1. interstitial N at the coincidence interface of B20 CoSi(001) with bcc Ta(110), 1.15 nm² of interface per solute atom, supercell with 6:15 surface cells, rotation angle 1°, in-plane strains in Ta of 2.7% and -3.2%: DFT-r2SCAN (remark: not checked against measurements; an idealized interface, with no sites tried inside the Ta; the host has moments that may be an artifact; the interface was relaxed in a higher electronic state) minimum segregation energy over all sites, referenced to an interstitial site in bulk CoSi (negative = attractive) -5.22 eV